Calculated properties

crystal & symmetry & system & method & result \\
\hline
orthorhombic O$_4$SiSn & Cmmm & (001) plane strained biaxially by -0.5% & DFT-LDA & elastic strain energy 0.675 meV atom⁻¹; mean in-plane stress (negative in compression) -2.272 GPa \\
tetragonal MoO$_6$W & P4/n & - & DFT (PBEsol) & unit cell dimension a 5.186 Å; c 7.991 Å; ρ 5.807 g/cm3; average nearest-neighbor distance 1.805 Å; shortest O–neighbor distance in the first coordination shell 1.712 Å; maximum first-shell bond length around oxygen 1.898 Å \\